tetragonal Ba$_2$PbRuS$_6$ (P4/mmm, #123), under 3 GPa
functional: HSE06 hybrid DFT
calculated band gap: 0.00 eV

orthorhombic Cu$_3$La$_4$Rh (Pmm2, #25)
functional: r2SCAN meta-GGA
D(E) averaged from about 0.2 eV below to about 0.2 eV above E$_F$: 0.865 states/eV per atom
G$_{VRH}$: 10.59 GPa
Young's modulus (Voigt–Reuss–Hill average): 29.87 GPa
ν (Hill average): 0.410
polycrystalline longitudinal elastic wave velocity v$_l$: 3.125 km/s
aggregate shear-wave velocity V$_S$: 1.220 km/s